First-principles data

DFT-HSE06 gives Re$_{2}$VO$_{9}$ (space group Cmc2$_{1}$, No. 36) a magnitude of the largest V magnetic moment within atomic spheres of 0.68 μ_B and a magnitude of the largest O magnetic moment within atomic spheres of 0.13 μ_B.
DFT-HSE06 predicts that TlSnVCl6 (space group P312) has a magnitude of the largest V magnetic moment within atomic spheres of 1.77 μ_B.
DFT-HSE06 gives Ag3(PO4)2 (space group P1) a magnitude of the largest Ag magnetic moment within atomic spheres of 0.49 μ_B and a magnitude of the largest O magnetic moment within atomic spheres of 0.14 μ_B.
DFT-HSE06 predicts that CsCdMoF6 (space group Imma) has a magnitude of the largest Mo magnetic moment within atomic spheres of 1.73 μ_B.
DFT-HSE06 predicts that Sr2MnTiO6 (space group Pm-3m) has a magnitude of the largest Mn magnetic moment within atomic spheres of 2.59 μ_B.
DFT-HSE06 predicts that TlMoAs$_{2}$O$_{8}$ (space group P$\bar{1}$, No. 2) has a magnitude of the largest Mo magnetic moment within atomic spheres of 0.53 μ_B.
DFT-HSE06 predicts that FeBi$_{3}$O$_{6}$ (space group Cmc2$_{1}$, No. 36) has a magnitude of the largest Fe magnetic moment within atomic spheres of 3.75 μ_B and a magnitude of the largest O magnetic moment within atomic spheres of 0.19 μ_B.
DFT-HSE06 predicts that Pr$_{2}$CeLaN$_{4}$ (space group P2/m, No. 10) (remark: 4f moments left out) has a magnitude of the largest Ce magnetic moment within atomic spheres of 0.78 μ_B.
DFT-HSE06 predicts that CeGeO (space group I4/mmm, No. 139) has a magnitude of the largest Ce magnetic moment within atomic spheres of 0.78 μ_B.
DFT-HSE06 gives WCrBaO$_{6}$ (space group C2, No. 5) a magnitude of the largest Cr magnetic moment within atomic spheres of 1.71 μ_B.
DFT-HSE06 gives Ti$_{2}$Co$_{2}$La$_{3}$SrO$_{12}$ (space group C222, No. 21) a magnitude of the largest Co magnetic moment within atomic spheres of 2.88 μ_B and a magnitude of the largest O magnetic moment within atomic spheres of 0.10 μ_B.
DFT-HSE06 predicts that MnCa$_{2}$AsO$_{6}$ (space group P2$_{1}$/m, No. 11) has a magnitude of the largest Mn magnetic moment within atomic spheres of 3.25 μ_B.
DFT-HSE06 predicts that Ca7CuPt2O12 (space group C2) has a magnitude of the largest Cu magnetic moment within atomic spheres of 0.71 μ_B.
DFT-HSE06 gives PtFe$_{2}$Ba$_{3}$O$_{9}$ (space group P$\bar{3}$m1, No. 164) a magnitude of the largest Fe magnetic moment within atomic spheres of 3.87 μ_B, a magnitude of the largest Pt magnetic moment within atomic spheres of 0.66 μ_B and a magnitude of the largest O magnetic moment within atomic spheres of 0.23 μ_B.
DFT-HSE06 predicts that NiCu$_{2}$Cs$_{2}$F$_{6}$ (space group C2/m, No. 12) has a magnitude of the largest Ni magnetic moment within atomic spheres of 1.76 μ_B.
DFT-HSE06 predicts that Cu$_{3}$Te$_{2}$O$_{6}$Cl$_{2}$ (space group C2/m, No. 12) has a magnitude of the largest Cu magnetic moment within atomic spheres of 0.74 μ_B.